We ran HSE06 on the Pd_Mo defect in alpha-molybdenum diboride (12.5% Pd doping) and found that its D(E) averaged from about 0.4 eV below to about 0.4 eV above EF is 0.328 states/eV per atom. We ran r²SCAN+D3(BJ) on tetragonal GaPt₂Mg in I4/mmm and found that its D(E) averaged from about 0.4 eV below to about 0.4 eV above EF is 0.233 states/eV per atom. We ran PBEsol on the Zr_Y defect in orthorhombic Ni₅YB₂ in Immm (1/4 substitution) and found that its D(E) averaged from about 0.4 eV below to about 0.4 eV above EF is 0.536 states/eV per atom. We ran r²SCAN+D3(BJ)-ATM on a neutral Al interstitial in Y8GaAl2 in P-1 (33-atom cell) and found that its D(E) averaged from about 0.4 eV below to about 0.4 eV above EF is 0.897 states/eV per atom. When the Zn_Au defect in tetragonal Cu₂AuPt₉ in P4/mmm (1/4 substitution) is calculated with PBEsol, the D(E) averaged from about 0.4 eV below to about 0.4 eV above EF is 0.862 states/eV per atom. When Se substituting for Ru (site 1 of 2) in 9R-BaRuO3 in R-3m (1 in 6) is calculated with HSE06, the D(E) averaged from about 0.4 eV below to about 0.4 eV above EF is 0.124 states/eV per atom. We ran HSE06 on VWN2 in P3m1 and found that its D(E) averaged from about 0.4 eV below to about 0.4 eV above EF is 0.352 states/eV per atom. We ran HISS on Fe4Co5Ni7 in P2/m and found that its D(E) averaged from about 0.4 eV below to about 0.4 eV above EF is 0.230 states/eV per atom, its spin polarisation of the electronic states near the Fermi level is -11.67 % and its maximum site-projected spin moment is 3.480 Bohr magnetons. When the Hf_Ta defect in monoclinic Mo₂WTa₂Si₃ in C2/c (1/8 substitution) is calculated with optB88-vdW, the D(E) averaged from about 0.4 eV below to about 0.4 eV above EF is 0.512 states/eV per atom. We ran PBEsol on the V_Mg⁰ defect in cubic GaMg₆O₈ in Fm-3m (supercell of 30 atoms) and found that its D(E) averaged from about 0.4 eV below to about 0.4 eV above EF is 0.760 states/eV per atom. When the I_Te defect (site 2 of 2) in mitrofanovite Pt₃Te₄ in R-3m (1/16 substitution) is calculated with HSE06+D3(BJ), the D(E) averaged from about 0.4 eV below to about 0.4 eV above EF is 0.268 states/eV per atom. When rhombohedral SnGe₃ in R3m is calculated with HSE06, the D(E) averaged from about 0.4 eV below to about 0.4 eV above EF is 0.041 states/eV per atom. We ran vdW-DF-cx on the La_Sr defect in trigonal Cu₂AgSrSb₂ in P-3m1 (1/4 substitution) and found that its D(E) averaged from about 0.4 eV below to about 0.4 eV above EF is 0.380 states/eV per atom. When the V_Hf⁰ defect (site 2 of 2) in monoclinic Hf₂InSc₃N₆ in Pm (supercell of 24 atoms) is calculated with HSE06, the D(E) averaged from about 0.4 eV below to about 0.4 eV above EF is 0.000 states/eV per atom. We ran AM05 on the V_Zr⁰ defect (11-fold site) in trigonal Zr₂Ge in P31m (supercell of 27 atoms) and found that its D(E) averaged from about 0.4 eV below to about 0.4 eV above EF is 0.824 states/eV per atom. When the Ge_Si defect (next to 4 Si, 7 Ti and 1 V) in orthorhombic VTi₇Si₈ in Pmmm (1/16 substitution) is calculated with r²SCAN+SOC, the D(E) averaged from about 0.4 eV below to about 0.4 eV above EF is 0.581 states/eV per atom. When Co substituting for Mg in AlB2-type MgB2 in P6/mmm (1 in 8) is calculated with HSE06, the D(E) averaged from about 0.4 eV below to about 0.4 eV above EF is 0.168 states/eV per atom. When VNi2Si3 in P-4m2 is calculated with AM05, the D(E) averaged from about 0.4 eV below to about 0.4 eV above EF is 0.666 states/eV per atom. When the As_Bi defect in tetragonal Bi₂FeO₆ in P4₂/mnm (1/8 substitution) is calculated with AM05, the D(E) averaged from about 0.4 eV below to about 0.4 eV above EF is 0.288 states/eV per atom, the spin polarisation of the electronic states near the Fermi level is 19.09 %, the total magnetization of the cell is 15.85 Bohr magnetons and the maximum site-projected spin moment is 3.540 Bohr magnetons. When the Cᵢ⁰ defect in orthorhombic Zn₄Cu₃Pt in Pmma (supercell of 32 atoms) is calculated with SG4, the D(E) averaged from about 0.4 eV below to about 0.4 eV above EF is 0.283 states/eV per atom. We ran r²SCAN+rVV10 on the Mo_In defect in B2 InPd (1/16 substitution) and found that its D(E) averaged from about 0.4 eV below to about 0.4 eV above EF is 0.337 states/eV per atom, its spin polarisation of the electronic states near the Fermi level is -6.37 %, its total magnetization of the cell is 3.636 Bohr magnetons and its maximum site-projected spin moment is 2.649 Bohr magnetons. We ran PBEsol on Fe12B5Si in Immm and found that its D(E) averaged from about 0.4 eV below to about 0.4 eV above EF is 1.071 states/eV per atom, its spin polarisation of the electronic states near the Fermi level is -1.59 % and its maximum site-projected spin moment is 0.800 Bohr magnetons. We ran SCAN+rVV10 on a neutral Se vacancy (site 3 of 5) in Hf4ZrSe5Te5 in P3m1 (45-atom cell) and found that its D(E) averaged from about 0.4 eV below to about 0.4 eV above EF is 0.309 states/eV per atom. We ran PBEsol on the Co_Cr⁰ defect in tetragonal Co₂CrTi in P4/mmm (supercell of 32 atoms) and found that its D(E) averaged from about 0.4 eV below to about 0.4 eV above EF is 0.834 states/eV per atom, its spin polarisation of the electronic states near the Fermi level is 19.44 %, its total magnetization of the cell is 30.53 Bohr magnetons and its maximum site-projected spin moment is 2.131 Bohr magnetons. When the Pt_V defect in spinel V₂ZnO₄ (1/8 substitution) is calculated with HSE06 (remark: not the ground state), the D(E) averaged from about 0.4 eV below to about 0.4 eV above EF is 0.000 states/eV per atom, the total magnetization of the cell is 13 Bohr magnetons and the maximum site-projected spin moment is 1.665 Bohr magnetons. We ran PBEsol on La substituting for Y in Y2PdGa7 in C222 (1 in 6) (remark: doubtful: it relaxed to a cell whose proportions differ from the given one's by over 8%) and found that its D(E) averaged from about 0.4 eV below to about 0.4 eV above EF is 0.321 states/eV per atom. When a neutral Zn-on-Ir antisite in IrPdZnSn in I-4m2 (32-atom cell) is calculated with r²SCAN+D3(BJ), the D(E) averaged from about 0.4 eV below to about 0.4 eV above EF is 0.385 states/eV per atom. We ran HSE06 on the Te_Ga⁰ defect (site 1 of 2) in tetragonal Ga₃In₅Te₈ in I4/mmm (supercell of 32 atoms) and found that its D(E) averaged from about 0.4 eV below to about 0.4 eV above EF is 0.342 states/eV per atom. When the Ni_Sb⁰ defect (site 2 of 3) in tetragonal CdNiLa₂Sb₄ in P-4m2 (supercell of 32 atoms) is calculated with PBEsol, the D(E) averaged from about 0.4 eV below to about 0.4 eV above EF is 0.527 states/eV per atom. We ran optPBE-vdW on the Tl_Al defect (12-fold site) in monoclinic Al₈Mn₄Sc in C2/m (1/16 substitution) and found that its D(E) averaged from about 0.4 eV below to about 0.4 eV above EF is 0.744 states/eV per atom. When Ag substituting for Au in PdAu in R-3m (1 in 16) is calculated with PBEsol, the D(E) averaged from about 0.4 eV below to about 0.4 eV above EF is 0.763 states/eV per atom. We ran HSE12 on the Al_Cu⁰ defect (next to 6 Al, 2 Au and 4 Cu) in monoclinic Al₂Cu₃Au in C2/c (supercell of 48 atoms) and found that its D(E) averaged from about 0.4 eV below to about 0.4 eV above EF is 0.185 states/eV per atom.